{"formula": "orthorhombic Nb3WMo8", "sg": "Immm, orthorhombic", "xc": "r2SCAN", "CIE 1976 lightness": 80, "a* (CIELAB colour)": 2, "b* coordinate in CIELAB colour space": -2, "metric chroma C*ab": 3}
{"formula": "cubic BeAlB", "sg": "F-43m, cubic", "xc": "r2SCAN", "onset of interband transitions [eV]": 2.59, "solar absorptance αs (opaque) [%]": 67, "luminous transmittance T_lum for a 10 nm thin film [%]": 63, "average interband ε₂ between 800 and 2500 nm": 0.02}
{"formula": "tetragonal Rb2KCdH5", "sg": "I4/mcm, tetragonal", "xc": "r2SCAN shifted to the HSE06 gap", "RI (long-wavelength limit)": 1.70, "ε∞": 2.89, "index of refraction n for 589 nm light": 1.75, "optical birefringence (λ → ∞)": 0.018, "Δn(589 nm)": 0.022, "Abbe's number": 21}
{"formula": "triclinic In6GaSn", "sg": "P-1, triclinic", "xc": "r2SCAN", "C44 [GPa]": 8.4, "C55 [GPa]": 28.4, "C66 [GPa]": 7.8, "C14 [GPa]": 1.2, "C15 [GPa]": 5.1, "C16 [GPa]": -2.5}